Simulation summary

When Al3InLa [I4mm] is calculated with HSE06 (remark: without LO-TO splitting), the maximum zone-center phonon frequency (no LO-TO splitting) is 334 1/cm.
We ran PET-OMAD-S (machine-learned potential) on Cd4SrSe2S3 [Immm] and found that its formation enthalpy is -0.80 eV/atom.
We ran PET-MAD-S 1.6 (machine-learned potential) on In2HgSrGe [I4mm] and found that its formation enthalpy is -0.38 eV/atom.
When Hg3CdSnS5 [R3m] is calculated with rSCAN (remark: doubtful: it includes the strain energy of another functional's geometry), the formation enthalpy is -0.30 eV/atom.
When Hg2LiBSe4 [I-4] is calculated with MACE-MPA-0 (machine-learned potential), the minimum optical phonon frequency ω_min at the Γ point (imaginary modes negative) is 32.60 1/cm.
When Ga3Rh [Pm-3m] is calculated with LDA (VWN) (remark: doubtful), the Fermi velocity averaged over the Fermi surface is 4.245 10⁵ m/s.
We ran SCAN on Al4MgSr [P6/mmm] (uniaxial strain ε = +2% along [11-20]) (remark: doubtful: the k-mesh, or the interpolation on it, may be too coarse) and found that its E(ε) − E(0) is 0.540 meV per atom and its uniaxial stress (+ tensile, − compressive) is 0.868 GPa.
We ran PBEsol+DMFT on Pd2Nb [Immm] and found that its largest lasting magnetic moment of any d shell in the paramagnetic regime is 0.124 μ_B, its largest equal-time local magnetic moment of any d shell is 1.765 μ_B and its mass enhancement m*/m is 1.116.
We ran PBEsol on GaPdLa [C2/m] and found that its V/N is 21.2 Å³/atom.
When MgAgSr2 [Amm2] is calculated with HSE06 (remark: without LO-TO splitting), the maximum zone-center phonon frequency (no LO-TO splitting) is 191 1/cm.
We ran PBEsol on Heusler FeCo2Sn [Fm-3m] and found that its formation enthalpy is -0.02 eV/atom.
When Si3As4 [P-43m] is calculated with HSE06, the computed energy gap is 0.97 eV.
We ran r²SCAN on Co4MnGd [F-43m] (remark: not the ground state) and found that its electronic DOS in a window of about ±0.2 eV centered on the Fermi energy is 1.055 states/eV per atom, its spin polarization around the Fermi energy is -68.55 % and its maximum atom-resolved spin moment is 6.809 μ_B.
When Mg2Ba2SeS3 [Pmm2] (uniaxial strain ε = +1% along [001]) is calculated with PET-OMat-S+D3(BJ) (machine-learned potential), the V/N is 25.9 Å³/atom.
When Hf2NbIrO8 [Cmm2] is calculated with PBEsol (remark: without LO-TO splitting), the maximum zone-center phonon frequency (no LO-TO splitting) is 783 1/cm.
When RbICl [P-1] is calculated with r²SCAN, the mean clamped-ion dielectric constant is 3.052 and the polarization-averaged long-wavelength refractive index is 1.747.